Within TPSS, rhombohedral KTaS₃ (R3m, rhombohedral) is found to have an electron band mass of 0.48 mₑ.
Within DFT-PBEsol, CsRbGe2Br6 (Pm) is found to have an electron band mass of 0.57 mₑ.
Measurements on SiO2 (amorphous) find an electron mass of 0.5 m_e (film, tunnelling effective mass, thermally grown thin oxide, Fowler-Nordheim tunnelling). Within DFT-r2SCAN, alpha-quartz silicon dioxide (P3₂21, trigonal) (-0.5% (0001) biaxial strain) is found to have an electron band mass of 0.49 mₑ.
monoclinic HgZn₅Se₆ (Pm, monoclinic) was studied in mBJ, where its electron band mass equals 0.18 mₑ.
ZrSiC2 (P3m1) was studied in DFT (LDA) (remark: doubtful), where its electron band mass equals 0.99 mₑ.
hexagonal La₄MgOS₆ (P6₃mc, hexagonal) (+1% strain applied along the [0001] axis) was studied in DFT-r2SCAN (remark: doubtful), where its electron band mass equals 3.72 mₑ.
tetragonal Sr₂TiSnO₆ (P4/mmm, tetragonal) (P = 8 GPa) was studied in PBE+U (remark: doubtful), where its electron band mass equals 0.82 mₑ.
Within SCAN, rock-salt calcium monoselenide (+0.75% strain applied along the [110] axis) (remark: doubtful) is found to have an electron band mass of 0.40 mₑ.
delafossite AgTaN₂ (+0.5% (11-20) biaxial strain) was studied in DFT-PBE (remark: doubtful), where its electron band mass equals 0.34 mₑ.
Within rev-vdW-DF2, monoclinic HfPtS₄ (P2/m, monoclinic) is found to have an electron band mass of 0.43 mₑ.
Within DFT-r2SCAN, monoclinic InAlB₂N₄ (Pm, monoclinic) is found to have an electron band mass of 0.37 mₑ.
In experiments on GaP (F-43m), the electron mass is 0.25 m_e (n-type, cyclotron mass, B along [100], pulsed-field cyclotron resonance). zinc-blende gallium(III) phosphide (F-43m, cubic) was studied in revPBE, where its electron band mass equals 0.10 mₑ.
orthorhombic Hf₃ZrO₈ (Pmm2, orthorhombic) (+2.25% (100) biaxial strain) was studied in DFT-PBEsol (remark: doubtful), where its electron band mass equals 1.17 mₑ.
HfTiO4 (Pmn21) (at 5 GPa) was studied in DFT-PBE (remark: doubtful), where its electron band mass equals 1.52 mₑ.
tetragonal SnGeO₄ (P-42₁m, tetragonal) (shear strain of +3% between the [001] and [110] directions) was studied in DFT-PBEsol, where its electron band mass equals 0.19 mₑ.
Within rev-vdW-DF2, orthorhombic WMo₃Te₈ (Pmm2, orthorhombic) (remark: doubtful) is found to have an electron band mass of 0.49 mₑ.